crystal  case  method  Born effective charge Z* of Sn (average) [e]  Born effective charge Z* of Hf (average) [e]  Born effective charge Z* of Zr (average) [e]  Born effective charge Z* of O (average) [e]
monoclinic (P21/c) Hf0.5Zr0.5O2 with Sn on 6.25% of the cation sites  clamped to the polar phase's (111) plane at +2% biaxial strain, in its own lowest orientation, one quasi-random Hf15Zr15Sn2O64 cell  r²SCAN+rVV10  4.58  5.19  5.26  -2.59